Simulation summary

| Formula | Symmetry | System | Functional | Remark | Result |
|---|---|---|---|---|---|
| scandium zirconate | P1 | electron transport | HSE06+SOC | - | maximum S²σ/τ at 300 K 4.2 ×10¹⁰ W/(m K² s); maximum S²σ/τ at 600 K 6.0 ×10¹⁰ W/(m K² s); maximum S²σ/τ at 900 K 7.3 ×10¹⁰ W/(m K² s) |
| LaSF | P4/nmm | electrons | HSE06+SOC | - | maximum S²σ/τ at 300 K 3.2 ×10¹⁰ W/(m K² s); maximum S²σ/τ at 600 K 8.8 ×10¹⁰ W/(m K² s); maximum S²σ/τ at 900 K 16 ×10¹⁰ W/(m K² s) |
| Sc4Se5S | C2/m | electron transport | HSE06+SOC | - | maximum S²σ/τ at 300 K 7.2 ×10¹⁰ W/(m K² s); maximum S²σ/τ at 600 K 14 ×10¹⁰ W/(m K² s); maximum S²σ/τ at 900 K 20 ×10¹⁰ W/(m K² s) |
| lithium hypophosphite | C2/m | electron transport | r2SCAN+SOC | - | maximum S²σ/τ at 300 K 12 ×10¹⁰ W/(m K² s); maximum S²σ/τ at 600 K 32 ×10¹⁰ W/(m K² s); maximum S²σ/τ at 900 K 54 ×10¹⁰ W/(m K² s) |
| HgCdO2 | C2/m | electrons | r2SCAN+SOC | The undoped crystal's own electrons and holes change the coefficient by 10 μV/K or more up to 10¹⁸ per cm³ at 900 K, and the second set's often at heavier doping and lower temperature too. Those values hang on the gap, and on giving electrons and holes the same relaxation time. r2SCAN usually makes a gap too narrow. HSE06 gives these bands a gap of 1.97 eV | maximum S²σ/τ at 300 K 2.8 ×10¹⁰ W/(m K² s); maximum S²σ/τ at 600 K 7.7 ×10¹⁰ W/(m K² s); maximum S²σ/τ at 900 K 14 ×10¹⁰ W/(m K² s) |
| BiAuSeS | R3m | holes | r2SCAN+SOC | The undoped crystal's own electrons and holes change the coefficient by 10 μV/K or more up to 10¹⁹ per cm³ at 600 K and up to 10²⁰ at 900 K, and the second set's often at heavier doping and lower temperature too. Those values, of which some even have their sign reversed, hang on the gap, and on giving electrons and holes the same relaxation time. r2SCAN usually makes a gap too narrow. HSE06 gives these bands a gap of 0.71 eV | maximum S²σ/τ at 300 K 41 ×10¹⁰ W/(m K² s); maximum S²σ/τ at 600 K 85 ×10¹⁰ W/(m K² s); maximum S²σ/τ at 900 K 110 ×10¹⁰ W/(m K² s) |
| vysotskite (PdS) | P42/m | electrons | r2SCAN+SOC | The undoped crystal's own electrons and holes change the coefficient by 10 μV/K or more up to 10¹⁸ per cm³ at 300 K, up to 10¹⁹ at 600 K and up to 10²⁰ at 900 K, and the second set's often at heavier doping and lower temperature too. Those values hang on the gap, and on giving electrons and holes the same relaxation time. r2SCAN usually makes a gap too narrow. HSE06 gives these bands a gap of 0.87 eV | max. power factor/τ (Seebeck magnitude ≥ 100 μV/K, T = 600 K) 6.8 ×10¹⁰ W/(m K² s); max. power factor/τ (Seebeck magnitude ≥ 100 μV/K, T = 900 K) 14 ×10¹⁰ W/(m K² s) |
| Ba2SrAl2As4 | C2/m | electron transport | HSE06+SOC | - | maximum S²σ/τ at 300 K 4.4 ×10¹⁰ W/(m K² s); maximum S²σ/τ at 600 K 14 ×10¹⁰ W/(m K² s); maximum S²σ/τ at 900 K 27 ×10¹⁰ W/(m K² s) |
| Cs2U2O7 | C2/m | holes | HSE06+SOC | - | maximum S²σ/τ at 300 K 7.2 ×10¹⁰ W/(m K² s); maximum S²σ/τ at 600 K 12 ×10¹⁰ W/(m K² s); maximum S²σ/τ at 900 K 15 ×10¹⁰ W/(m K² s) |
| Ge4TeSe3 | Pmn2_1 | holes | r2SCAN+SOC | The undoped crystal's own electrons and holes change the coefficient by 10 μV/K or more up to 10¹⁸ per cm³ at 600 K and up to 10¹⁹ at 900 K, and the second set's often at heavier doping and lower temperature too. Those values hang on the gap, and on giving electrons and holes the same relaxation time. r2SCAN usually makes a gap too narrow. HSE06 gives these bands a gap of 0.81 eV | maximum S²σ/τ at 300 K 23 ×10¹⁰ W/(m K² s); maximum S²σ/τ at 600 K 66 ×10¹⁰ W/(m K² s); maximum S²σ/τ at 900 K 100 ×10¹⁰ W/(m K² s) |
| BaSr2O3 | P-3m1 | holes | HSE06+SOC | - | maximum S²σ/τ at 300 K 44 ×10¹⁰ W/(m K² s); maximum S²σ/τ at 600 K 71 ×10¹⁰ W/(m K² s); maximum S²σ/τ at 900 K 73 ×10¹⁰ W/(m K² s) |
| AgMg2InSe4 | Cm | electron transport | r2SCAN+SOC | The undoped crystal's own electrons and holes change the coefficient by 10 μV/K or more up to 10¹⁸ per cm³ at 900 K, and the second set's often at heavier doping and lower temperature too. Those values hang on the gap, and on giving electrons and holes the same relaxation time. r2SCAN usually makes a gap too narrow. HSE06 gives these bands a gap of 1.15 eV | maximum S²σ/τ at 300 K 1.5 ×10¹⁰ W/(m K² s); maximum S²σ/τ at 600 K 4.3 ×10¹⁰ W/(m K² s); maximum S²σ/τ at 900 K 7.8 ×10¹⁰ W/(m K² s) |
| Ca2MgAsP | Cmc21 | electrons | HSE06+SOC | - | max. power factor/τ (Seebeck magnitude ≥ 100 μV/K, T = 300 K) 4.2 ×10¹⁰ W/(m K² s); max. power factor/τ (Seebeck magnitude ≥ 100 μV/K, T = 600 K) 14 ×10¹⁰ W/(m K² s) |
| Ba2BiScO5 | Cmc2_1 | electron transport | HSE06+SOC | - | maximum S²σ/τ at 300 K 14 ×10¹⁰ W/(m K² s); maximum S²σ/τ at 600 K 28 ×10¹⁰ W/(m K² s); maximum S²σ/τ at 900 K 36 ×10¹⁰ W/(m K² s) |
| BiGeTe3 | P-31m | holes | HSE06+SOC | - | maximum S²σ/τ at 300 K 6.6 ×10¹⁰ W/(m K² s); maximum S²σ/τ at 600 K 20 ×10¹⁰ W/(m K² s); maximum S²σ/τ at 900 K 38 ×10¹⁰ W/(m K² s) |
| bridgmanite (magnesium metasilicate) | Pnma | electron transport | HSE06+SOC | - | maximum S²σ/τ at 300 K 2.7 ×10¹⁰ W/(m K² s); maximum S²σ/τ at 600 K 7.5 ×10¹⁰ W/(m K² s); maximum S²σ/τ at 900 K 13 ×10¹⁰ W/(m K² s) |
| rock-salt RbCl | Fm-3m | electrons | HSE06+SOC | - | maximum S²σ/τ at 300 K 2.7 ×10¹⁰ W/(m K² s); maximum S²σ/τ at 600 K 7.6 ×10¹⁰ W/(m K² s); maximum S²σ/τ at 900 K 14 ×10¹⁰ W/(m K² s) |
| Sr5Te4Se | I4/mmm | holes | r2SCAN+SOC | - | maximum S²σ/τ at 300 K 4.2 ×10¹⁰ W/(m K² s); maximum S²σ/τ at 600 K 10 ×10¹⁰ W/(m K² s); maximum S²σ/τ at 900 K 18 ×10¹⁰ W/(m K² s) |
| Na3Ga(HPO4)(PO4)(OH) | C2/m | electrons | HSE06+SOC | - | maximum S²σ/τ at 300 K 2.9 ×10¹⁰ W/(m K² s); maximum S²σ/τ at 600 K 8.1 ×10¹⁰ W/(m K² s); maximum S²σ/τ at 900 K 15 ×10¹⁰ W/(m K² s) |
| HgZnSe2 | P-4m2 | electron transport | r2SCAN+SOC | The undoped crystal's own electrons and holes change the coefficient by 10 μV/K or more up to 10¹⁸ per cm³ at 600 K and up to 10¹⁸ at 900 K, and the second set's often at heavier doping and lower temperature too. Those values hang on the gap, and on giving electrons and holes the same relaxation time. r2SCAN usually makes a gap too narrow. HSE06 gives these bands a gap of 0.79 eV | maximum S²σ/τ at 300 K 0.81 ×10¹⁰ W/(m K² s); maximum S²σ/τ at 600 K 2.3 ×10¹⁰ W/(m K² s); maximum S²σ/τ at 900 K 4.4 ×10¹⁰ W/(m K² s) |
| β-zinc molybdate | - | electron transport | HSE06+SOC | - | maximum S²σ/τ at 300 K 4.7 ×10¹⁰ W/(m K² s); maximum S²σ/τ at 600 K 13 ×10¹⁰ W/(m K² s); maximum S²σ/τ at 900 K 22 ×10¹⁰ W/(m K² s) |
| cobalt sulfarsenide | Pmn2_1 | holes | HSE06+SOC | - | maximum S²σ/τ at 300 K 5.5 ×10¹⁰ W/(m K² s); maximum S²σ/τ at 600 K 15 ×10¹⁰ W/(m K² s); maximum S²σ/τ at 900 K 24 ×10¹⁰ W/(m K² s) |
| Hf2N2S | P-3m1 | holes | HSE06+SOC | - | max. power factor/τ (Seebeck magnitude ≥ 100 μV/K, T = 900 K) 17 ×10¹⁰ W/(m K² s) |
| Rb2SiAs2 | Ibam | holes | HSE06+SOC | - | max. power factor/τ (Seebeck magnitude ≥ 100 μV/K, T = 300 K) 5.4 ×10¹⁰ W/(m K² s) |
| CaP7 | P21/c | electrons | r2SCAN+SOC | The undoped crystal's own electrons and holes change the coefficient by 10 μV/K or more up to 10¹⁸ per cm³ at 900 K, and the second set's often at heavier doping and lower temperature too. Those values hang on the gap, and on giving electrons and holes the same relaxation time. r2SCAN usually makes a gap too narrow. HSE06 gives these bands a gap of 1.62 eV | maximum S²σ/τ at 300 K 6.7 ×10¹⁰ W/(m K² s); maximum S²σ/τ at 600 K 17 ×10¹⁰ W/(m K² s); maximum S²σ/τ at 900 K 24 ×10¹⁰ W/(m K² s) |
| phosphorus oxynitride | I2_12_12_1 | electron transport | r2SCAN+SOC | - | maximum S²σ/τ at 300 K 9.4 ×10¹⁰ W/(m K² s); maximum S²σ/τ at 600 K 29 ×10¹⁰ W/(m K² s); maximum S²σ/τ at 900 K 51 ×10¹⁰ W/(m K² s) |
| HgSnS | P3m1 | holes | HSE06+SOC | - | maximum S²σ/τ at 300 K 14 ×10¹⁰ W/(m K² s); maximum S²σ/τ at 600 K 30 ×10¹⁰ W/(m K² s); maximum S²σ/τ at 900 K 49 ×10¹⁰ W/(m K² s) |
| La3AgO6 | P2/m | holes | r2SCAN+SOC | The undoped crystal's own electrons and holes change the coefficient by 10 μV/K or more up to 10¹⁸ per cm³ at 900 K, and the second set's often at heavier doping and lower temperature too. Those values hang on the gap, and on giving electrons and holes the same relaxation time. r2SCAN usually makes a gap too narrow. HSE06 gives these bands a gap of 2.47 eV | maximum S²σ/τ at 300 K 11 ×10¹⁰ W/(m K² s); maximum S²σ/τ at 600 K 20 ×10¹⁰ W/(m K² s); maximum S²σ/τ at 900 K 23 ×10¹⁰ W/(m K² s) |
| Nb2Ir2InSb | I-42d | holes | r2SCAN+SOC | The undoped crystal's own electrons and holes change the coefficient by 10 μV/K or more up to 10¹⁸ per cm³ at 600 K and up to 10¹⁹ at 900 K, and the second set's often at heavier doping and lower temperature too. Those values, of which some even have their sign reversed, hang on the gap, and on giving electrons and holes the same relaxation time. HSE06 gives these bands a gap of 1.00 eV | maximum S²σ/τ at 300 K 9.6 ×10¹⁰ W/(m K² s); maximum S²σ/τ at 600 K 25 ×10¹⁰ W/(m K² s); maximum S²σ/τ at 900 K 39 ×10¹⁰ W/(m K² s) |
| Rb2PdI2Br4 | I4/mmm | electron transport | HSE06+SOC | - | max. power factor/τ (Seebeck magnitude ≥ 100 μV/K, T = 300 K) 9.2 ×10¹⁰ W/(m K² s) |
| Zr2Ni2InBi | I-42d | holes | r2SCAN+SOC | The undoped crystal's own electrons and holes change the coefficient by 10 μV/K or more up to 10¹⁹ per cm³ at 600 K and up to 10²⁰ at 900 K, and the second set's often at heavier doping and lower temperature too. Those values, of which some even have their sign reversed, hang on the gap, and on giving electrons and holes the same relaxation time. HSE06 gives these bands a gap of 0.50 eV | maximum S²σ/τ at 300 K 18 ×10¹⁰ W/(m K² s); maximum S²σ/τ at 600 K 37 ×10¹⁰ W/(m K² s); maximum S²σ/τ at 900 K 47 ×10¹⁰ W/(m K² s) |
| SrHfV2O8 | C2/m | electron transport | r2SCAN+SOC | - | maximum S²σ/τ at 300 K 6.0 ×10¹⁰ W/(m K² s); maximum S²σ/τ at 600 K 13 ×10¹⁰ W/(m K² s); maximum S²σ/τ at 900 K 17 ×10¹⁰ W/(m K² s) |